DFT results

crystal & system & theory & remark & binding energy ΔE$_{b}$ at E$_{F}$ − E$_{V}$(Si) = 0 (reference: F interstitial 7.9 Å into the Si, positive for a bound state) [eV] \\
\hline
Si_db + F (site back-bonded to three Si) near the interface of a HfO$_{2}$ film on a Si(001) substrate & d = 0.6 Å into Si, interface 1: upper Si(001)/HfO$_{2}$ & HSE06 & one site in one model; a nearby site is lower; a lower state of another sort isn't counted; the site was built around H, so may be tight; a lower structure may be missing; not checked against measurements & 2.05 \\